TaNbN$_{2}$ (Pmma, no. 51) / PET-OMat-S (machine-learned potential) / bulk modulus 338 GPa